- Na2LiWO3F3 in R3: PET-OMAD-S (machine-learned potential) (remark: doubtful: the cell and its end members may not have kept one structure) E_mix (ref. Na₃WO₃F₃ and Li₃WO₃F₃, both R3) 8.345 meV atom⁻¹
- La₂O₂Te in P3̄m1: DFT (LDA) directionally averaged hole effective mass (harmonic mean) 0.538 m_e
- WCaO₄ in P2/c: DFT-PBEsol frequency of the lowest Γ-point optical mode (negative values denote imaginary frequencies) 78.54 1/cm
- Al₂InN₃ in P3̄m1, +1.6% uniaxial strain along [11-20]: PET-OMat-S (machine-learned potential) mean atomic volume 10.0 Å3/atom
- GaPOS₃ in P1, +2.4% uniaxial strain along [001]: SevenNet-0 (machine-learned potential) mean atomic volume 22.0 Å3/atom
- In₃AlAs₃Bi in R3m: DFT-r2SCAN (remark: metallic, and in good metals electrons carry most of the heat; the lattice part leaves out scattering by electrons, so may be too high) frequency of the lowest Γ-point optical mode (negative values denote imaginary frequencies) 25.17 1/cm, mean κ_lat (T = 300 K) 2.828 W/mK, basal-plane (⊥ c) lattice thermal conductivity at T = 300 K 3.689 W/mK, directionally averaged lattice thermal conductivity at 300 K without isotope scattering 2.830 W/mK
- MoMnS₄ in P2/m: TM (remark: doubtful: it includes the strain energy of another functional's geometry) E_mix (ref. MnS₂ and MoS₂, both R3̄m) 105.0 meV atom⁻¹
- InRbBr₆ in P1: DFT-PBEsol (remark: doubtful) electron effective mass 2.05 m_e
- PbSnSr₆NF in F4̄3m: DFT (LDA) (remark: without LO-TO splitting) highest phonon wavenumber at q = 0 (without LO–TO splitting) 401 1/cm
- AuNi in P4/nmm, at 4 GPa: DFT (LDA) mean density of states in a window of roughly ±0.2 eV centred on EF 1.141 states/eV per atom, mean Fermi velocity ⟨vF⟩ 2.199 10⁵ m/s, spin polarisation near the Fermi level -56.64 %, highest spin moment of any atom 0.425 Bohr magnetons
- Zn2ZrN2 in P-3m1, on the lattice of Mg2ZrN2: DFT-r2SCAN mean density of states in a window of roughly ±0.2 eV centred on EF 0.094 states/eV per atom
- Cu₃TlO₂ in P3̄m1: DFT-r2SCAN (remark: doubtful: it relaxed to a cell whose proportions differ from the given one's by over 8%) electron effective mass 0.47 m_e
- InGaSbP in P4/nmm: DFT-r2SCAN (remark: doubtful) mean density of states in a window of roughly ±0.2 eV centred on EF 0.335 states/eV per atom
- InAl3AsBi3 in Amm2: PET-OMat-S (machine-learned potential) bulk modulus B0 41 GPa
- Mo5Ru3 in P4/mmm, on the lattice of Ta5Ru3: TASK mean density of states in a window of roughly ±0.2 eV centred on EF 1.196 states/eV per atom
- TiCsO₆Br in P312: GW (G0W0@PBE) theoretical minimum direct band gap 3.108 eV
- SnHfS₄ in P3m1, -1.5% biaxial strain in the (0001) plane: r²SCAN+D3(BJ) energy difference ΔE with respect to the unstrained lattice 5.906 meV atom⁻¹, average of the two in-plane principal stresses (tension taken as positive) -2.752 GPa
- W₅Ti₂ in R3̄m: PBEsol+DMFT largest persistent d-electron local moment in the paramagnet 0.123 Bohr magnetons, largest instantaneous d-electron local moment 1.589 Bohr magnetons, quasiparticle mass enhancement factor m*/mb 1.046
- ScLiTe₂ in R3̄m: DFT-HSE06 electron effective mass 0.47 m_e
- Si₇C in P4̄m2, -0.8% biaxial strain in the (110) plane: DFT-HSE06 energy difference ΔE with respect to the unstrained lattice 1.565 meV atom⁻¹, average of the two in-plane principal stresses (tension taken as positive) -1.798 GPa
- CaB₂TiO₆ in R3̄c: r²SCAN+rVV10 mean atomic volume 10.4 Å3/atom
- H₆S₂IBr in R3m: RPA@r²SCAN E_mix (ref. H₃SBr and H₃SI, both R3m) 4.903 meV atom⁻¹
- Mg3CdSe4 in P-43m: PET-OMAD-S (machine-learned potential) isotropic aggregate VS 1.776 km/s, Debye characteristic temperature from elastic data 199.8 K
- full-Heusler AlCo₂Mn, +0.8% biaxial strain in the (001) plane: HSE12s magnetic moment per atom 1.95 μB/atom; vs measured: unstrained AlCo2Mn (Fm-3m): saturation moment per atom = 1.01 μB (bulk)
- AlIn₃N₃As in Cm, on the lattice of In3AlN3P: DFT-r2SCAN average nearest-neighbor distance 2.057 Å, average nearest-neighbor distance at the 4-coordinate As site 2.465 Å
- GaAl3N3P in Amm2: rev-vdW-DF2 (remark: doubtful: it includes the strain energy of another functional's geometry) ΔHf -0.90 eV/atom
- Zr2Te3SeCl4 in Cm, +1.5% shear strain between [100] and [010]: PET-MAD-S 1.6 (machine-learned potential) energy difference ΔE with respect to the unstrained lattice 0.593 meV atom⁻¹, τ 0.395 GPa
- Ga₅InBP₇ in R3m, on the lattice of InGa5BAs7: DFT-HSE06 theoretical minimum direct band gap 0.636 eV
- AlZr₃ in Pmmn: DFT-r2SCAN intrinsic resistivity at 300 K 97.1 μΩ cm; vs measured: AlZr3 (Pm-3m): resistivity = 93 μΩ cm (293 K)
- rock-salt TiC in Fm-3m, -1% uniaxial strain along [111]: DFT-PBEsol frequency of the lowest Γ-point optical mode (negative values denote imaginary frequencies) 537.3 1/cm
- rock-salt ZnO, +3.6% shear strain between [110] and [001]: DFT (LDA) energy difference ΔE with respect to the unstrained lattice 3.426 meV atom⁻¹, τ 3.281 GPa
- La₄TeSe₃At₄ in Cm: HSE06+D3(BJ) theoretical band gap 2.71 eV